Computed values

r²SCAN gives In diffusion along the Σ11 [1-10] symmetric tilt boundary with a (113) boundary plane in fcc Ir (remark: this method missed its lab check) an In–V pair migration energy along [1-10] (Ir sites) of 2.13 eV and an In–V pair migration energy along [33-2] (Ir sites) of 3.05 eV.